DFT results

With r2SCAN+rVV10//rev-vdW-DF2, we obtain for the reaction Rh(MeCp)(chd)* + O* → Rh(cyclo[CH2CHCHCHCHCH])(MeCp)* + OH* on Rh(111) precovered with 7.6 O per nm² (1.57 nm² cell, chd: 1,3-cyclohexadiene) (remark: the same calculation in rev-vdW-DF2 missed its lab check on clean surfaces' barriers; the layer has a lower arrangement that the search missed; the layer rearranges into a higher form than its reference, and a lower one may exist; the search may have missed a lower arrangement of the layer; the slab's lower magnetic state isn't used; it binds differently on the clean surface; the clean surface's cell may differ in width) a transition-state destabilisation relative to the clean surface, both energies referenced to the gas (positive = less stable) of 0.47 eV.